{"compound": "amorphous Ga-Zn oxide (Ga:Zn = 2:1)", "system": "H atom (neighbours Zn at 1.76 Å (which has 3 O), Ga at 1.80 Å (3 O); nearest O at 2.64 and 2.67 Å) at an O vacancy holding one H (charge 0; as H on metal; the missing O was bonded to 2 Ga and 1 Zn; nearest metals Ga at 1.8 Å, Zn at 2.0 Å, Ga at 2.4 Å, Ga at 2.6 Å and Zn at 3.2 Å)", "method": "LAK on r2SCAN geometries", "remark": "not checked against measurements; a learned potential made the glass; it may ionize in a larger cell; this form is never the stable one in HSE06", "isotropic ¹H hyperfine coupling [MHz]": 91, "principal ¹H hyperfine value (smallest in size) [MHz]": 85.0, "principal ¹H hyperfine value (middle in size) [MHz]": 86.0, "principal ¹H hyperfine value (largest in size) [MHz]": 102}
{"compound": "α-cristobalite SiO2(101) with 4.9 single silanols per nm²", "system": "reaction O-Si(NMe2)3* + H2O → O-Si(NMe2)2(OH)* + HNMe2 (co-reactant's ligand exchange; following O-H* + Si(NMe2)4 → O-Si(NMe2)3* + HNMe2; the grafted Si is bonded to one O of the surface), 1.63 nm² cell", "method": "r2SCAN+rVV10", "highest occupied level of the slab (before the step, relative to vacuum) [eV]": -5.37, "lowest unoccupied level of the slab (before the step, relative to vacuum) [eV]": -0.88, "highest occupied level of the slab (after the step, with any gaseous product gone, relative to vacuum) [eV]": -5.02, "lowest unoccupied level of the slab (after the step, with any gaseous product gone, relative to vacuum) [eV]": -1.27}
{"compound": "SiO2/Si(001) interface", "system": "Si atom (bonded to 1 H at 1.50 Å, 1 O at 1.73 Å and 3 Si at 2.35 to 2.53 Å; bonded to the added H; 0.6 Å into the Si from the interface) at a regular Si-Si bond with added H (charge -1; 0.3 Å into the amorphous SiO2 from the interface) in a stack", "method": "HSE06 ΔSCF", "remark": "atoms' shifts narrowly missed their lab check; one small model of the interface; the passivant doesn't stay bonded at the defect; the frozen core made Si's shifts 12% too large in test molecules", "core-level Si 2p binding-energy shift (relative to the same atom without the defect) [eV]": -0.89}
{"compound": "a shorted capacitor of tetragonal (P4mm) PbZr0.5Ti0.5O3 (001) between V(001) electrodes", "system": "16 cation planes thick, ending in (Zr,Ti)O2 below and PbO above, ordered alloy, bcc V strained to fit the film, single domain, polarized away from the top interface, at the interface that the polarization points away from", "method": "r2SCAN+rVV10", "remark": "not checked against measurements; the electrode is strained by up to 5.3%; an interface reacted", "distance from the film's outermost cations to the electrode's first plane [Å]": 2.33, "buckling of the electrode's first plane [Å]": 0.08, "Bader charge of the nearer half of the electrode [e/nm²]": 9.16, "mean Bader charge of the film's outermost O [e]": -1.35, "greatest height of the film's O beyond its outermost cations [Å]": 2.03}